{"compound": "monoclinic S4TeZr", "space_group": "P2/m", "system": "ultrathin sheet, 3-layer slab", "method": "LDA", "CBM depth below vacuum [eV]": 5.10}
{"compound": "orthorhombic YFeO3", "space_group": "Pnma", "system": "(001) surface, 5.1 Å film", "method": "HSE06", "remark": "doubtful: the run may have ended in a false, metastable or unconverged electronic or spin state", "CBM depth below vacuum [eV]": 4.47}
{"compound": "tetragonal indium(III) arsenide(0 0 1)", "space_group": "P42/mnm", "system": "film 8.6 angstroms in thickness", "experimental value": "InAs (phase not stated): electron affinity 4.9 eV (vacuum-cleaved surface)", "method": "r²SCAN", "CBM depth below vacuum [eV]": 4.27}
{"compound": "orthorhombic Br2FY", "space_group": "Immm", "system": "ultrathin sheet, 4-layer slab", "method": "optB86b-vdW", "CBM depth below vacuum [eV]": 3.90}
{"compound": "iron(II) pyrophosphate", "system": "thin film exposing the (010) face, ~12 Å thick", "method": "GGA-PBEsol", "CBM depth below vacuum [eV]": 4.57}
{"compound": "rhombohedral ordered Ca2NBr0.5I0.5(11-20)", "space_group": "R-3m", "system": "film 3.7 angstroms in thickness", "method": "rev-vdW-DF2", "CBM depth below vacuum [eV]": 2.20}
{"compound": "orthorhombic Al2MnO8W(1 0 0)", "space_group": "Cmmm", "system": "film 9.3 angstroms in thickness", "method": "HISS", "remark": "doubtful: the result may owe much to the strain of another method's geometry", "CBM depth below vacuum [eV]": 6.51}
{"compound": "TlCdAsBr6", "space_group": "P312", "system": "(11-20) surface, 3.5 Å film", "method": "r²SCAN", "CBM depth below vacuum [eV]": 4.31}
{"compound": "RbK2Cl3", "space_group": "Immm", "system": "(010) surface, 9.5 Å film", "method": "GGA-PBEsol", "CBM depth below vacuum [eV]": 1.23}
{"compound": "TaS2H", "space_group": "R3m", "system": "sheet, 1 layer", "method": "rev-vdW-DF2", "CBM depth below vacuum [eV]": 4.28}
{"compound": "BaCa2P2", "space_group": "P-3m1", "system": "(10-11) surface, 10.8 Å film", "method": "HISS", "CBM depth below vacuum [eV]": 1.30}
{"compound": "ClH2La", "system": "neutral point defect V(H) (6-fold site) in a sheet, cell size N_atoms = 72", "method": "HSE12s", "CBM depth below vacuum [eV]": 3.81}
{"compound": "hexagonal rubidium nickel tribromide(10-10)", "space_group": "P63/mmc", "system": "film 12.5 angstroms in thickness", "method": "GGA-PBEsol", "remark": "not the ground state", "CBM depth below vacuum [eV]": 4.04}
{"compound": "trigonal Br6PbRbTl(11-20)", "space_group": "P312", "system": "film 7.5 angstroms in thickness", "method": "mBEEF", "CBM depth below vacuum [eV]": 5.08}
{"compound": "rhombohedral calcium nitride bromide(11-20)", "space_group": "R-3m", "system": "film 3.7 angstroms in thickness", "method": "HSE06@PBE", "CBM depth below vacuum [eV]": 1.71}
{"compound": "orthorhombic MgO3Sn2", "space_group": "Pmm2", "system": "ultrathin sheet, 2-layer slab", "method": "rVV10", "remark": "doubtful", "CBM depth below vacuum [eV]": 2.26}
{"compound": "monoclinic Ag2Cr2S6Si(0 1 0)", "space_group": "C2/m", "system": "film 5.1 angstroms in thickness", "method": "HSE12", "remark": "not the ground state", "CBM depth below vacuum [eV]": 4.69}
{"compound": "tetragonal Cs2GeI4(1 0 0)", "space_group": "I4/mmm", "system": "film 11.6 angstroms in thickness", "method": "HSE06", "CBM depth below vacuum [eV]": 3.45}
{"compound": "monoclinic scandium vanadate(0 1 0)", "space_group": "P2/c", "system": "film 10.4 angstroms in thickness", "method": "HISS", "CBM depth below vacuum [eV]": 4.87}
{"compound": "MgCdZnSe3", "space_group": "P3m1", "system": "(11-20) surface, 10.4 Å film", "method": "HISS", "CBM depth below vacuum [eV]": 3.60}
{"compound": "rhombohedral La2MgNbO6(11-20)", "space_group": "R-3", "system": "film 11.4 angstroms in thickness", "method": "SG4", "CBM depth below vacuum [eV]": 2.83}
{"compound": "rhombohedral As2BaNa4(10-11)", "space_group": "R-3m", "system": "film 12.8 angstroms in thickness", "method": "r²SCAN", "CBM depth below vacuum [eV]": 1.75}
{"compound": "scandium oxybromide", "system": "neutral point defect V(O) in a sheet, cell size N_atoms = 24", "method": "HSE06", "CBM depth below vacuum [eV]": 3.51}
{"compound": "CdZnS2", "space_group": "Pna21", "system": "(110) surface, 10.3 Å film", "method": "WC", "CBM depth below vacuum [eV]": 4.28}